Simulation summary

We ran LAK + Landauer transport on magnesium at a Σ7 (321)[-111] symmetrical tilt grain boundary in body-centered cubic molybdenum (substitutional at Mo site, 1.08 solute atoms/nm²) (remark: the same calculation in r2SCAN missed its lab check on pure metals' clean boundaries; may not be converged) and found that its additional specific resistance due to the solute is 0.094 fΩ m², its RA is 0.895 fΩ m², its average electron reflection coefficient is 50.6 % and its Landauer conductance per unit cross-sectional area is 0.5656 ×10¹⁵ S/m². We ran PBEsol with spin–orbit coupling + Landauer transport on Mo at the Σ9 (221)[1-10] symmetric tilt grain boundary in fcc Ir (substitutional at Ir site, 4.51 solute atoms/nm²) (remark: the same calculation in r2SCAN missed its lab check on pure metals' clean boundaries; may not be converged) and found that its additional specific resistance due to the solute is 0.218 fΩ m², its RA is 0.890 fΩ m², its average electron reflection coefficient is 62.5 % and its Landauer conductance per unit cross-sectional area is 0.7024 ×10¹⁵ S/m².